DFT results

When monoclinic intermetallic BaNiZn11 in No. 12 is calculated with r²SCAN, the colour CIELAB (L*) is 86, the colour CIELAB (a*) is -1, the colour CIELAB (b*) is -1 and the colour CIELAB (C*) is 1. When rhombohedral intermetallic Ca3LaZn8 in No. 160 is calculated with r²SCAN, the colour CIELAB (L*) is 87, the colour CIELAB (a*) is 4, the colour CIELAB (b*) is 3 and the colour CIELAB (C*) is 4. We ran r²SCAN on orthorhombic calcium gold germanide (CaAu5Ge2) in No. 71 and found that its colour CIELAB (L*) is 81, its colour CIELAB (a*) is -1, its colour CIELAB (b*) is 10 and its colour CIELAB (C*) is 11. When tetragonal intermetallic Y2IrIn8 in No. 123 is calculated with r²SCAN, the colour CIELAB (L*) is 84, the colour CIELAB (a*) is -1, the colour CIELAB (b*) is 0.00 and the colour CIELAB (C*) is 1. When tetragonal intermetallic Y3Al2 in No. 127 is calculated with r²SCAN, the colour CIELAB (L*) is 73, the colour CIELAB (a*) is 6, the colour CIELAB (b*) is 9 and the colour CIELAB (C*) is 11. When rhombohedral thallium rhodium oxide (Tl3RhO6) in No. 148 is calculated with r²SCAN, the colour CIELAB (L*) is 63, the colour CIELAB (a*) is -1, the colour CIELAB (b*) is 6 and the colour CIELAB (C*) is 6. We ran r²SCAN on orthorhombic lanthanum palladium silicide (La2Pd2Si3) in No. 63 and found that its colour CIELAB (L*) is 75, its colour CIELAB (a*) is -1, its colour CIELAB (b*) is 1 and its colour CIELAB (C*) is 1. We ran r²SCAN on rhombohedral intermetallic La3Ni2Ga7 in No. 166 and found that its colour CIELAB (L*) is 82, its colour CIELAB (a*) is -2, its colour CIELAB (b*) is 4 and its colour CIELAB (C*) is 4.